{"formula": "NbTaGa2O8", "sg": "#8", "xc": "B3LYP+SOC", "calculated band gap [eV]": 5.6}
{"formula": "Be2Cd2S3Se", "sg": "#38", "case": "under an applied pressure of 5 GPa", "xc": "CAM-B3LYP", "calculated band gap [eV]": 5.5}
{"formula": "ScRbTe2", "sg": "#194", "xc": "r2SCAN+D3(BJ)", "calculated band gap [eV]": 1.2}
{"formula": "Cd5SSe3Te", "sg": "R3m", "case": "+2.4% uniaxial strain along [11-20]", "xc": "hybrid DFT (HSE06)", "calculated band gap [eV]": 0.7}
{"formula": "W2MoGeC4", "sg": "P3m1", "case": "-0.5% biaxial strain in the (11-20) plane", "xc": "HSE03", "calculated band gap [eV]": 0.0}
{"formula": "anti-CdI2-type Ti2O", "sg": "P-3m1", "xc": "SCAN", "calculated band gap [eV]": 0.0}
{"formula": "AgLaMg4", "sg": "#123", "case": "in the unit cell of Mg4ScAg", "xc": "DFT (r2SCAN)", "calculated band gap [eV]": 0.0}
{"formula": "ordered Sn0.125Si0.875", "sg": "#115", "case": "+1% biaxial strain in (001), no Poisson relaxation", "xc": "GFN1-xTB (tight binding)", "calculated band gap [eV]": 0.2}
{"formula": "Ca3N2", "sg": "#164", "case": "-2.4% biaxial strain parallel to (10-10)", "xc": "AM05", "calculated band gap [eV]": 1.8, "experiment": "unstrained Ca3N2 (α, anti-bixbyite, Ia-3): band gap = 1.55 eV"}
{"formula": "SrTa2Pt2", "sg": "I4/mmm", "xc": "DFT (LDA)", "calculated band gap [eV]": 0.0}
{"formula": "Ru3Ti2Zr", "sg": "#123", "xc": "HSE12s", "calculated band gap [eV]": 0.0}
{"formula": "Sc2Se2Te", "sg": "Immm", "xc": "TASK", "calculated band gap [eV]": 1.5}